Calculated properties

[rev-vdW-DF2] CH₂CHO/Mo(321): net Bader charge on the adsorbate = -1.08 e, work function change on adsorption (one adsorbate per 1.11 nm²) = -0.13 eV, highest harmonic wavenumber of the adsorbate = 3021 cm-1
[rev-vdW-DF2] Ti(cyclo[CCHCHCHCHCH]) adsorbed on Si-terminated C49-TiSi2(021) (axes a < c < b): net Bader charge on the adsorbate = 0.14 e, work function change on adsorption (one adsorbate per 1.36 nm²) = -0.66 eV, highest harmonic wavenumber of the adsorbate = 3112 cm-1
[r²SCAN+rVV10] SiH4 adsorbed on zinc-blende ZnS(110), with one H2S for each top Zn, a third of them split into SH and H, molecularly adsorbed at 0.82 per nm² (remark: the surface is metastable, as it has a lower form): net Bader charge on the adsorbate = -0.01 e, vacuum level shift on adsorption = 0.03 eV
[r²SCAN+rVV10] ZrCp2Cl2 adsorbed on bare Cu(111), molecularly adsorbed at 1.14 per nm²: net Bader charge on the adsorbate = -0.18 e, work function change on adsorption = -1.91 eV
[r²SCAN+rVV10] PH₃ on aminated m-HfO₂(001) with 3.8 nm⁻² of bridging NH₂ and 3.8 nm⁻² of bridging OH, molecularly adsorbed at 0.95 per nm² (remark: the surface is metastable, as it has a lower form): net Bader charge on the adsorbate = 0.05 e, vacuum level shift on adsorption = -0.37 eV
[rev-vdW-DF2] CH₃CH₂CH₂ adsorbed on TiN(100) exposing both N and Ti atoms: net Bader charge on the adsorbate = -0.53 e, work function change on adsorption (one adsorbate per 1.07 nm²) = 0.30 eV, highest harmonic wavenumber of the adsorbate = 2997 cm-1
[r²SCAN+rVV10] methyl alcohol adsorbed on an uncovered cobalt (0001) surface, molecularly adsorbed at 1.19 per nm²: net Bader charge on the adsorbate = 0.00 e, work function change on adsorption = -0.97 eV, magnitude of the adsorbate's Hirshfeld spin moment = 0.03 μB
[rev-vdW-DF2] HfN(100) slab, Hf/N-terminated, with adsorbed atomic C (remark: the program warned about an electronic state): net Bader charge on the adsorbate = -0.72 e, work function change on adsorption (one adsorbate per 1.03 nm²) = 0.31 eV, highest harmonic wavenumber of the adsorbate = 774 cm-1
[rev-vdW-DF2] CNH/Ru(0001): net Bader charge on the adsorbate = -0.57 e, work function change on adsorption (one adsorbate per 1.02 nm²) = -0.17 eV, highest harmonic wavenumber of the adsorbate = 3328 cm-1
[r²SCAN+rVV10] vinyltrimethylsilane adsorbed on α-cristobalite SiO2(101) with 4.9 single silanols per nm², molecularly adsorbed at 0.61 per nm²: net Bader charge on the adsorbate = 0.05 e, vacuum level shift on adsorption = -0.21 eV
[r²SCAN+rVV10] AlMe3 adsorbed on bare Pd(111), coverage 0.95 per nm², intact (remark: partly dissociated, with a bond stretched by over 18%): net Bader charge on the adsorbate = 0.94 e, work function change on adsorption = -0.71 eV
[rev-vdW-DF2] Mo(NH₃)Cl₃ adsorbate on the mixed molybdenum/nitrogen termination of beta-Mo₂N(001) (remark: some starts fell apart, so it may be short-lived): net Bader charge on the adsorbate = -0.82 e, work function change on adsorption (one adsorbate per 1.08 nm²) = -0.55 eV, highest harmonic wavenumber of the adsorbate = 3460 cm-1